Simulation summary

According to r2SCAN+rVV10, Ca2Co (space group C2/m) has a Ca 3d partial density of states at the Fermi level per eV per Ca atom of 0.48 and a Co 3d partial density of states at the Fermi level per eV per Co atom of 0.67.